First-principles data

formula, case, method, QTAIM charge of the reacting Ti atom at the transition state [e], QTAIM charge of the reacting N atom at the transition state [e], QTAIM charge of the reacting O atom at the transition state [e], QTAIM charge of the reacting H atom at the transition state [e]
bare TiN(100), "reaction EtOH → OEt* + H* (by O-H scission, with the H going to the surface's N; EtOH = ethanol), 1.16 nm² cell", r2SCAN+rVV10, 1.94, -1.78, -1.20, 0.52